Simulation summary

Task: estimate the EV93 result for a (100)-oriented surface of tetragonal Bi2 U1 [P4/nmm, #129] (11.0-Å-thick slab) (remark: not the ground state).
Answer: density of states within about 0.2 eV of the Fermi level 1.600 states/eV per atom, spin polarisation near the Fermi level 61.65 % and largest spin moment on one atom 2.489 μB

Task: estimate the r2SCAN+SOC result for hexagonal Pd6 Sb2 Sn1 [P6̄2m, #189].
Answer: density of states within about 0.2 eV of the Fermi level 0.363 states/eV per atom